Crystal	Space group	Case	experimental value	Theory	Ionization potential [eV]
tin monosulfide(010) surface	Pnma	8.0 Å thick film	SnS (Pnma): ionisation energy 4.71 eV (single crystal, 300 K, XPS)	DFT-LDA	5.34